Q: What does rVV10 give for C6H2B2F2Se4 (P-1) (remark: without LO-TO splitting)?
A: The highest-frequency Γ mode without LO–TO splitting is 3076 cm⁻¹.

Task: estimate the CHGNet 0.3.0+D3(BJ) (machine-learned potential) result for C10H2I2O2S2 (P21/c) (at a pressure of 3 GPa) (remark: without LO-TO splitting).
Answer: highest-frequency Γ mode without LO–TO splitting 3204 cm⁻¹

Task: estimate the PET-OMat-S (machine-learned potential) result for NbCr3C2N2 (C2/m) (remark: without LO-TO splitting).
Answer: highest-frequency Γ mode without LO–TO splitting 681 cm⁻¹

Task: estimate the PET-OMat-S (machine-learned potential) result for BaTeSe2 (P4mm) (remark: without LO-TO splitting).
Answer: highest-frequency Γ mode without LO–TO splitting 138 cm⁻¹

Q: What does PBEsol give for Hf3InC (Cmcm) (remark: without LO-TO splitting)?
A: The highest-frequency Γ mode without LO–TO splitting is 606 cm⁻¹.

Q: What does PBEsol give for MgCdHg2Se4 (R3m) (remark: without LO-TO splitting)?
A: The highest-frequency Γ mode without LO–TO splitting is 284 cm⁻¹.

Q: What does r2SCAN+D3(BJ)-ATM give for CH3N3O2Se (P-1) (remark: without LO-TO splitting)?
A: The highest-frequency Γ mode without LO–TO splitting is 3183 cm⁻¹.

Q: What does MACE-MPA-0+D3(BJ) (machine-learned potential) give for Pb2Nd2ZnW2O12 (R-3) (remark: without LO-TO splitting)?
A: The highest-frequency Γ mode without LO–TO splitting is 788 cm⁻¹.

Q: What does PBEsol give for Mg3BN3 (P4/mmm) (remark: without LO-TO splitting)?
A: The highest-frequency Γ mode without LO–TO splitting is 1741 cm⁻¹.

Task: estimate the HSE06 result for CsBiTe2 (R3m) (remark: without LO-TO splitting).
Answer: highest-frequency Γ mode without LO–TO splitting 128 cm⁻¹

Task: estimate the r²SCAN result for Mn2In (Cmcm) (remark: not the ground state; doubtful: it relaxed to a cell whose proportions differ from the given one's by over 8%; without LO-TO splitting).
Answer: highest-frequency Γ mode without LO–TO splitting 223 cm⁻¹

Q: What does PBEsol give for Na2MgH4 (I4/mmm) (remark: without LO-TO splitting)?
A: The highest-frequency Γ mode without LO–TO splitting is 1491 cm⁻¹.

Task: estimate the MACE-MPA-0 (machine-learned potential) result for Y3In5 (Cmmm) (remark: without LO-TO splitting).
Answer: highest-frequency Γ mode without LO–TO splitting 149 cm⁻¹

Task: estimate the PBEsol result for KHgCl3 (Pm-3m) (remark: without LO-TO splitting).
Answer: highest-frequency Γ mode without LO–TO splitting 238 cm⁻¹

Task: estimate the r²SCAN result for Sc2GaAlN4 (I-4) (remark: without LO-TO splitting).
Answer: highest-frequency Γ mode without LO–TO splitting 657 cm⁻¹

Task: estimate the PET-MAD-S 1.6 (machine-learned potential) result for Pd6AuAg (P4/mmm) (remark: without LO-TO splitting).
Answer: highest-frequency Γ mode without LO–TO splitting 203 cm⁻¹